First-principles data

1. CuO2Br, (11-20) surface slab, thickness ≈ 9 Å, indices referred to the ordered cell, Co substituted for the outermost Cu: DFT-PBEsol DOS within ~0.2 eV of E_F 0.664 states/eV per atom, near-E_F spin polarization -1.99 %, largest on-site spin moment 1.527 μ_B
2. rhombohedral Y4Ru2Ag(0001) surface in R-3m, 7.7 Å thin film: optB88-vdW DOS within ~0.2 eV of E_F 0.575 states/eV per atom